Calculated properties

clean NiAl(110), surface Al atom (bonded to 6 Ni and 2 Al, and to O of the adsorbate; 0.2 Å above the adsorbate-free surface's top heavy atom) beside intact adsorbed acetic acid, θ = 1.08 nm⁻² by PBEsol ΔSCF on r2SCAN+rVV10 geometries (remark: its lab check passed, but had no case like this; its calibration, in a metal, may not carry over; at best metastable, as a reacted form is lower) → Al 2p3/2 BE (vs. E_F, one-point calibration to experiment) 72.94 eV
amorphous In-Ga-Zn oxide (In:Ga:Zn = 1:1:2), Ga atom (bonded to 4 O; 3.69 Å from the defect) at an O vacancy holding one H (charge -1; as H on metal; the missing O was bonded to 1 In, 1 Ga and 2 Zn; nearest metals Zn at 1.9 Å, Zn at 1.9 Å, In at 2.5 Å, Ga at 2.9 Å and In at 3.4 Å) by LAK on r2SCAN geometries (remark: such values missed their lab check; a learned potential made the glass; it may ionize in a larger cell; metals trap two of the electrons, and in HSE06 such forms are almost never as stable as charge +1; includes a lasting rearrangement of the glass) → ⁷¹Ga NMR quadrupolar coupling parameter C_Q 21.1 MHz
O3 adsorption complex on OH-covered amorphous Al2O3, with 7.2 OH groups/nm², intact molecule, surface coverage 0.90 nm^-2 by rev-vdW-DF2//r2SCAN+rVV10 (remark: not checked against measurements; one small patch, and a learned potential made the glass; the surface is metastable, as it has a lower form) → E_ads (negative for stable adsorption) -0.50 eV
Sb on Ge's site in free-standing monolayer GeS (puckered) by rev-vdW-DF2 (remark: an unsure charge correction; such values missed their lab check) → (-/2-) level relative to the valence band maximum 2.59 eV, (-/2-) level's depth below the conduction band minimum -0.94 eV, (-1/-2) charge transition level relative to the vacuum level -2.56 eV
rock-salt ScSe, r2SCAN-relaxed structure by r2SCAN+SOC + Boltzmann transport with a constant mean free path (remark: not checked against measurements; the lattice has imaginary phonons at 295 K in one or more functionals) → transverse Lorentz-force magnetoresistance Δρ/ρ (mean over three axes, B × MFP = 100 T nm) 0.67 %, transverse Lorentz-force magnetoresistance Δρ/ρ (mean over three axes, B × MFP = 1000 T nm) 12 %, ordinary (orbital) longitudinal magnetoresistance averaged over three axes at a field–mean-free-path product of 100 T nm 0.40 %, ordinary (orbital) longitudinal magnetoresistance averaged over three axes at a field–mean-free-path product of 1000 T nm 3.3 %
wurtzite AlN doped with Ca on 6.25% of cation sites and charge-compensated by vacancies on 2.08% of the N sites, zero stress, one Al45Ca3N47 special quasirandom structure (SQS), single-domain by r²SCAN (remark: not checked against measurements) → C11 339 GPa, C12 119 GPa, C13 86 GPa, C33 287 GPa, C44 104 GPa
elementary step CH2CHCH2* + * → CH2CCH2* + H* on Mo(321) by RPBE//rev-vdW-DF2 (remark: not checked against measurements) → reaction energy E_rxn, non-interacting separate adsorbates 0.24 eV
Al(C2H5)Cp adsorbed on Al-terminated γ-TiAl(110) by optB88-vdW//rev-vdW-DF2 (remark: the same calculation in rev-vdW-DF2 missed its lab check; some starts fell apart, so it may be short-lived) → formation energy referenced to solid Al and gas-phase CH4 and H2 5.83 eV
Rh (space group Fm-3m), He_{i} migration by r²SCAN (remark: not checked against measurements) → 3D migration energy barrier E_m without zero-point correction 0.15 eV, migration energy for three-dimensional diffusion including zero-point energy 0.11 eV
surface reaction SiClF* → SiF* + Cl* on the Ni-terminated δ-Ni2Si(100) surface (axes b < a < c) by harmonic transition-state theory on RPBE//rev-vdW-DF2 → log10 of the forward rate constant in s⁻¹ at 200 °C 10.9, log10 of the forward rate constant in s⁻¹ at 300 °C 11.2, log10 of the forward rate constant in s⁻¹ at 400 °C 11.4, log₁₀(k_−1/s⁻¹), reverse step, per site with θ = 1 for each reacting adsorbate, T = 300 °C 9.0
gas-phase dissociation Co(OMe) → Co + OCH3 by r2SCAN-D4//ωB97X-D3(BJ) (remark: not checked against measurements; a ground state's spin is unsure) → bond dissociation energy (BDE) at 0 K 2.91 eV
isolated slab with 5 metal-atom layers built from bulk non-polar Pbcn HfO2 in the (001) orientation, Miller indices referred to a 4.9 × 5.7 × 5.2 Å cell, clean surface by LDA on r2SCAN+rVV10 geometries (remark: not checked against measurements) → surface energy σ (mean of both faces) 1.88 J/m², excess energy over the monoclinic bulk crystal (space group P21/c) 841.0 meV per cation, E(parent bulk) − E(monoclinic P21/c bulk) 184.9 meV per cation, magnitude of the vacuum-level offset between the two faces 0.00 eV
hydrogenated amorphous silicon carbonitride (SiCN:H) with 39% H (modelled as Si36N22C28H54), reaction Si-H + HBr → Si-Br + H2 of one molecule with one Si-H bond, at one 1.49 Å bond picked as typical, with the attacked Si bonded to 2 H and 2 C, and the leaving H to 1 Si, at the transition state by r2SCAN+rVV10 (remark: the glass is a bond-switching model) → net Bader charge of the silicon atom under attack 2.64 e, q_Bader(leaving H) -0.21 e, Bader charge of the bromine from the molecule -0.64 e, Bader effective charge of the H atom that undergoes transfer 0.12 e
Si-terminated C49 TiSi2(110) with a flat, clean surface, cut with its top layer 0.50 Å above the next (Ti) layer, primitive surface cell by r2SCAN + Boltzmann transport (remark: this method missed its lab check on pure metals; a lower electronic state was found but not used) → drift-momentum loss fraction 1 − p on electron scattering (specular = 0) 0.902, dρ/d(1/t) per surface in the thick-film limit, averaged over transport directions 51.07 μΩ cm nm, resistivity increase due to surface scattering times film thickness, per surface, for thick films carrying current along [001] 25.67 μΩ cm nm, resistivity increase due to surface scattering times film thickness, per surface, for thick films carrying current along [1-10] 76.39 μΩ cm nm, non-specularity 1 − p of electron scattering, unrelaxed geometry (0 if specular) 0.899, resistivity increase due to surface scattering times film thickness, per surface, for thick films with specularity set to zero 56.64 μΩ cm nm
amorphous WO3 with 4.1 OH per nm² (a model of tungsten's native oxide), full inhibitor layer of 3-hexyne (bound by hexyne + H* → C6H11*), 1.46 nm² cell, 2.7 molecules per nm² by optB88-vdW//r2SCAN+rVV10 (remark: r2SCAN+rVV10 missed its lab check on layers' densities and losses; one patch of a glass that a learned potential made) → average energy change of the reaction per molecule -1.79 eV, re-adsorption reaction energy of the least strongly bound molecule -1.51 eV
gaseous FeOF, name: fluorooxoiron by binary-encounter-Bethe (BEB) theory on Hartree-Fock orbitals with an ωB97M-V threshold (remark: not checked against measurements; its ionization threshold is unsure; Hartree-Fock's electronic state may differ from DFT's; a ground state's spin is unsure) → total electron-impact ionization cross section at 100 eV 5.10 Å², total electron-impact ionization cross section at 200 eV 4.80 Å², total electron-impact ionization cross section at 500 eV 3.30 Å², total electron-impact ionization cross section at 1000 eV 2.14 Å²
homogeneous gas reaction TaI5 + SiCl3 → TaI4 + SiCl3I (abstraction route) by ωB97X-D3(BJ) → distance between the Ta and I atoms of the reacting bond in the first reactant 2.61 angstrom, Mayer bond order in reactant 1 of the Ta–I bond involved in the reaction 1.26, q_Hirshfeld(Ta) in the first reactant 0.34 e
the gas-phase dissociation CoFCl⁺ → CoCl + F⁺ by ωB97M-V//ωB97X-D3(BJ) (remark: not checked against measurements) → ΔE of dissociation at 0 K 11.50 eV
H-passivated Si0.75Ge0.25(001)-(2×1) strained to the Si lattice constant (−1.0%), reaction Si3H8(g) + H* → SiH3* + Si2H6(g) (exchange with a surface group; the molecule's Si atom gives one of its own H atoms to the leaving group, and takes the surface's) at a surface Si atom, surface cell area 2.36 nm² by rev-vdW-DF2//r2SCAN+rVV10 (remark: not checked against measurements; one random arrangement of the alloy) → adsorption energy of the reactant before it reacts (negative values mean binding) -0.44 eV, reaction energy from separated reactants to separated products -0.26 eV, reaction energy excluding product desorption (separated reactants to adsorbed products) -0.51 eV, desorption energy of the volatile product 0.25 eV
amorphous InGaZnO4 of low density (5.53 g/cm³), O atom (bonded to 2 In and 2 Zn; 3.62 Å from the defect) at an O vacancy holding one H (charge +1; as H on metal; the missing O was bonded to 1 Ga and 2 Zn; nearest metals Ga at 1.7 Å, Zn at 1.8 Å, Zn at 2.4 Å, Zn at 3.3 Å and Zn at 3.4 Å) by r²SCAN (remark: not checked against measurements; a learned potential made the glass; without the cell's charged background, about 0.2 eV higher per unit of positive charge; with the core hole its sign may differ) → initial-state ΔBE(O 1s) vs. the O mean in the defect-free film 0.16 eV, initial-state contribution to the O 1s binding energy shift, referenced to the same atom with no defect present 0.25 eV
bare TiN(100), reaction [C5H7O2]* + TiCl4 → Cl* + [C5H7O2]TiCl3* at a full inhibitor layer of acetylacetone (enol) (bound by Hacac → C5H7O2* + ½ H2; 3.4 per nm²), less one molecule per cell,, 1.78 nm² cell by rev-vdW-DF2//r2SCAN+rVV10 (remark: not checked against measurements; from a constrained structure, not a true saddle) → ΔE‡ relative to the separated reactants -0.40 eV
Mo5Si3 (space group I4/mcm), exchange of a host Mo atom with a neighboring Mo vacancy, start site Mo 16k, end site Mo 4b, hop length 3.02 Å, fractional (Δx, Δy, Δz) = (0.28, 0.08, 0.25) by r2SCAN + a wind-force scattering model (remark: this method missed its lab check; the calculated sign isn't robust; its sign is often wrong in transition metals) → electron-wind coefficient K = Z*_wind ρ for current along the jump (negative for a push along the electron flow) 50 μΩ·cm, product of resistivity and wind effective charge number, K, current along the c axis (negative if the atom is pushed with the electrons) -10 μΩ·cm, electron-wind coefficient K, wind effective charge times resistivity, for current perpendicular to c (negative for a force along the electron flow) 62 μΩ·cm
amorphous oxide of In and Ga in the atomic ratio 1:1, O atom (bonded to 3 In; 3.07 Å from the defect) at an O vacancy holding one H (charge -1; as H on metal; the missing O was bonded to 1 In and 2 Ga; nearest metals In at 1.5 Å, Ga at 1.7 Å, Ga at 2.7 Å, Ga at 3.5 Å and In at 3.7 Å) by HSE06 on r2SCAN geometries (remark: such values missed their lab check; a learned potential made the glass; metals trap two of the electrons, and in HSE06 such forms are almost never as stable as charge +1) → ¹⁷O QCC (C_Q) 5.46 MHz
a-SiO2 with 4.1 Si-CH3 groups/nm², etch step (*O)3Si(CH3) + HF(g) → (*O)2SiF(CH3) + *OH (HF breaking the Si-O back bond), Si site with initial Si-O bond lengths of 1.62, 1.64 and 1.67 Å and Si-C of 1.85 Å, cleavage of the 1.62 Å bond, 1.45 nm² surface cell by RPBE//r2SCAN+rVV10 (remark: not checked against measurements; may include the release of crowding strain; one patch of a glass that a learned potential made; one site of one small amorphous model) → relative energy of the product (separated reactants = 0) -0.03 eV
CaPtSn (space group Pnma), lattice parameters b < a < c by r²SCAN → lattice parameter along the a axis 7.351 angstrom, b 4.605 angstrom, c lattice constant 7.933 angstrom
Y2C3 (space group I-43d), r2SCAN-relaxed structure by LAK → ρ₀λ product (constant mean free path approximation) 60.4 ×10⁻¹⁶ Ω m²
AlN (space group P6_3mc), ordered substitutional alloy with Ga occupying 1/2 of the Al sites, wurtzite, charge-neutral AlGaN2 cell, space group P3m1, Ga occupying entire (0001) planes, (10-10)[-12-10] shear with all other stress components relaxed by r²SCAN → strain perpendicular to the slip plane at a shear strain of 21% 2.6 %, strain perpendicular to the slip plane at a shear strain of 24.5% 3.2 %, strain perpendicular to the slip plane at a shear strain of 28% 3.7 %, strain perpendicular to the slip plane at a shear strain of 31.5% 4.1 %
the reaction CH3OH* → CH3* + OH* on Si-terminated Mo3Si(110) by RPBE//rev-vdW-DF2 (remark: not checked against measurements) → reaction energy E_rxn, non-interacting separate adsorbates -1.19 eV
gaseous CoBr(CO)3, name: bromotricarbonylcobalt by ωB97M-V//ωB97X-D3(BJ) (remark: a ground state's spin is unsure) → proportion of Co 3d character in the vertically ionised molecular orbital 64 %, proportion of C 2p character in the vertically ionised molecular orbital 12 %, proportion of Br 4p character in the vertically ionised molecular orbital 12 %, proportion of O 2p character in the vertically ionised molecular orbital 8 %, r_rms of the orbital vacated on vertical ionisation 1.5 angstrom
hydroxylated m-ZrO2(-111) slab carrying 4.5 bridging OH per nm², reaction Mo(C6H6)2 → Mo(C6H6)* + C6H6, 1.33 nm² slab cell, gas phase at 10 Pa by transition-state theory on optB88-vdW//r2SCAN+rVV10 (remark: r2SCAN+rVV10 missed its lab check on sticking probabilities; a lower path may exist; from a constrained structure, not a true saddle; with estimated vibrations) → Arrhenius activation energy E_a with the adsorbed state as initial state, T = 250 °C 2.17 eV, log10[k(250 °C)/s⁻¹] for the adsorbed precursor state reacting -8.6
Al (space group Fm-3m), substitutional Co on the Al site at the 1/2⟨110⟩ edge dislocation, Burgers vector b = 1/2⟨110⟩, ξ = ⟨112⟩, glide on (111), linear defect density of 1 per 9.8 Å by r2SCAN on PBEsol geometries (remark: this method missed its lab check) → E_b to the dislocation, positive if attractive 0.39 eV
clean ruthenium (0001) surface, tetrakis(tert-butoxo)hafnium adsorbed on a full inhibitor layer of butanal (bound by butanal → C4H7O* + ½ H2; 3.8 per nm²), 1.57 nm² surface unit cell by transition-state theory on r2SCAN+rVV10 (remark: not checked against measurements; with estimated vibrations) → E_a(molecular desorption, 250 °C) in the Arrhenius rate law 0.99 eV, log10 of the frequency factor for molecular desorption in s⁻¹ at 250 °C 20.8, log10 of the first-order rate constant for molecular desorption in s⁻¹ at 150 °C 9.0, log10 of the first-order rate constant for molecular desorption in s⁻¹ at 250 °C 11.3, log10 of the first-order rate constant for molecular desorption in s⁻¹ at 350 °C 12.8